r2SCAN shifted to the HSE06 gap run on Mg3VN3 (#63) finished: direct absorption at 589 nm = 35 per μm
r2SCAN+rVV10 with HSE06 band edges run on HfS2/BiTeI van der Waals heterostructure (remark: this method failed a lab check: barrier for holes) finished: hole barrier from the lower sheet into the upper = 0.577 eV
DFT (r2SCAN) run on tetragonal yttrium dicarbide, absolute temperature 300 K (remark: metallic, and in good metals electrons carry most of the heat; the lattice part leaves out scattering by electrons, so may be too high) finished: electronic thermal conductivity by Wiedemann Franz at 300 K = 51 W/(m K), lattice thermal conductivity (a) = 28 W/(m K), lattice thermal conductivity (b) = 28 W/(m K), lattice thermal conductivity (c) = 76 W/(m K)
DFT (r2SCAN) run on Ti5MoGa2 (#115) finished: universal anisotropy index = 0.20
DFT (r2SCAN) run on Ba8AuIn2 (#12) finished: resistivity times mean free path along worst axis = 121 ×10⁻¹⁶ Ω m²
HSE06 + spin-orbit coupling run on Si0.90625Sn0.09375/Si0.0625Ge0.9375 on Ge(001) (remark: the electron barrier from the first layer into the second missed its lab check) finished: hole barrier from the first layer into the second = -0.442 eV, computed first layer's gap = 0.662 eV
hybrid DFT (HSE06) run on amorphous Zr2Al2O7, Cr on Al's site, mean over sites (remark: this method failed its lab check; a learned potential made the glass) finished: transition level above valence band (+2/0) = 1.28 eV, transition level below conduction band (+2/0) = 3.99 eV
r2SCAN+rVV10 run on LiTlHPO3 (#5) finished: rms displacement along one axis at 298 K (Li) = 0.136 Å, rms displacement along one axis at 298 K (Tl) = 0.146 Å, rms displacement along one axis at 298 K (H) = 0.196 Å, rms displacement along one axis at 298 K (P) = 0.115 Å, rms displacement along one axis at 298 K (O) = 0.142 Å
DFT (r2SCAN) run on SrPd2GaSn (#129) finished: shear modulus = 13.9 GPa, Young's modulus = 39.4 GPa, Poisson ratio = 0.42, universal anisotropy index = 2.3
DFT (r2SCAN) run on Ti2Mn2Ir2GaAl (C222) finished: Neel temperature = 475 K
HSE06 + spin-orbit coupling run on Sr3(BO3)As (P63/mmc), holes finished: highest power factor over relaxation time (900 K) = 50 ×10¹⁰ W/(m K² s)
r2SCAN+rVV10 run on Pb(001) on Mo2C(101) (ζ-Fe2N structure) finished: work of separation = 1.75 J/m², work of adhesion (at most twice the metal's surface energy) = 0.93 J/m², contact angle = 0 degrees